LDA run on Y2BiSbO8 [Cmmm], (010) surface, 3.6 Å film finished: E_vac − E_CBM = 5.39 eV
EV93 run on TaNb2VN4 [P-6m2], (11-20) surface, 5.8 Å film (remark: doubtful) finished: DOS near EF (about ±0.2 eV) = 0.519 states/eV per atom
HSE06 run on GaInYLa, (110) thin film, ≈8 Å thick, In → Sn substitution at the outermost In sites finished: DOS near EF (about ±0.2 eV) = 0.504 states/eV per atom
PBEsol run on Zn2AuNi3 [P4/mmm, #123], (110) facet, film thickness 5.9 Å finished: vacuum work function = 5.00 eV
HSEsol+SOC run on Ag5F3Br2 [C2/m, #12], (100) facet, film thickness 15.4 Å (remark: doubtful: it includes the strain energy of another functional's geometry) finished: surface energy per unit area = 0.42 J/m²
TPSS run on RuSr2H6 [Fm-3m, #225], (110) facet, film thickness 8.0 Å finished: ionization potential (IP) = 3.87 eV
r²SCAN+D3(BJ) run on Pt3SnS8 [P2/m, #10], 2D sheet, 1 layer thick finished: E_vac − E_CBM = 4.76 eV
HSE06 run on LaRhNiSnAs [P4/nmm], (101) surface, 11.9 Å film finished: vacuum work function = 3.20 eV
r2SCAN run on Ga3AgCa2Ge4 [P-4m2, #115] finished: DOS near EF (about ±0.4 eV) = 0.295 states/eV per atom
HSE06 run on ordered GaTe0.5Se0.5, neutral gallium on the tellurium site in a sheet, vs. pure elements, 32 atoms/cell finished: defect formation enthalpy ΔHf = 2.56 eV
HSE06+D3(BJ) run on ordered HfS1.6Se0.4 [P3m1, #156], neutral vacancy on the selenium sublattice (site 2 of 2), supercell size: 45 atoms finished: calculated electronic gap between occupied and empty levels = 0.000 eV
PBEsol run on uranium trialuminide (UAl3) [Pm-3m, #221], neutral uranium self-interstitial, supercell size: 32 atoms finished: maximum displacement of a host atom from its unrelaxed position = 2.906 Å
MS-PBEl run on In2Ag [Fm-3m, #225] (remark: doubtful) finished: DOS near EF (about ±0.4 eV) = 0.340 states/eV per atom
r2SCAN run on 1T-TiTe2 [P-3m1], Ir substituting for Ti, 1 in 9 finished: DOS near EF (about ±0.4 eV) = 0.382 states/eV per atom
PBEsol run on VW3Pd2 [P4mm] finished: DOS near EF (about ±0.4 eV) = 0.831 states/eV per atom, polycrystalline shear modulus in the Voigt-Reuss-Hill approximation = 65.47 GPa, Young's modulus (Voigt–Reuss–Hill average) = 181.5 GPa, mixing enthalpy with respect to P4/nmm V2Pd and P4/nmm W2Pd = 20.15 meV atom⁻¹, Poisson's ratio (Voigt–Reuss–Hill average) = 0.386, longitudinal wave speed cL in a polycrystal = 4.818 km/s
optB86b-vdW run on Ru6CaP4 [P-6m2, #187], neutral interstitial nitrogen atom, supercell size: 33 atoms finished: DOS near EF (about ±0.4 eV) = 0.581 states/eV per atom